When neutral Fe on the Mg site in SrMg2FeH8 (P-3m1, trigonal) (36-atom supercell) is calculated with DFT-HSE06, the theoretical gap between filled and empty levels is 3.086 eV, the net spin moment of the cell is 4 μB and the largest spin moment on one atom is 3.552 μB.

When a Sb-for-S substitution (next to 3 Ga) in ordered In0.25Ga0.75Se0.5S0.5 (P3m1, trigonal) (dopant: Sb, 25%) is calculated with PBEsol+D3, the theoretical gap between filled and empty levels is 0.000 eV.

We ran DFT (LDA) on neutral Hf on the Sn site in HfSnS4 (P-3m1, trigonal) (24-atom supercell) and found that its theoretical gap between filled and empty levels is 0.196 eV.

When a C-for-N substitution in alpha-LiH2N (dopant: C, 12.5%) is calculated with PBE+D3(BJ), the theoretical gap between filled and empty levels is 1.477 eV.

We ran PW91 on a neutral As-on-Al antisite (site 1 of 2) in In2GaAl2As5 (Cm) (30-atom cell) and found that its theoretical gap between filled and empty levels is 0.000 eV.

We ran PBE+D3(BJ) on a Zr-for-Hf substitution (next to 4 S and 2 Se) in HfSSe (P2/m, monoclinic) (at -3% equibiaxial strain parallel to the (100) plane ({0001} in the hexagonal setting), 1 of every 8 replaced) and found that its theoretical gap between filled and empty levels is 0.000 eV.

We ran optB88-vdW on a neutral Pd vacancy (site 1 of 2) in PdSeS (P21/c) (24-atom cell) and found that its theoretical gap between filled and empty levels is 0.000 eV.

We ran PW91 on P substituting for Sb in zinc-blende GaSb (F-43m) (1 in 16) and found that its theoretical gap between filled and empty levels is 0.110 eV.

When a Sb-for-S substitution (next to 3 Mo) in ordered W0.5Mo0.5STe (P3m1, trigonal) (dopant: Sb, 12.5%) is calculated with rev-vdW-DF2, the theoretical gap between filled and empty levels is 0.000 eV.

When TiMo3S8 (P-6m2, hexagonal) is calculated with HSE03, the theoretical gap between filled and empty levels is 0.015 eV.

We ran r2SCAN+D3(BJ) on a neutral Sb vacancy (next to 3 S and 3 Se) in Sb4S3Se3 (Pm) (40-atom cell) and found that its theoretical gap between filled and empty levels is 0.000 eV.

When an Al-for-Ga substitution in ordered In0.75Ga0.25N (Pm, monoclinic) (substitution level 1/4) is calculated with DFT (LDA), the theoretical gap between filled and empty levels is 0.163 eV.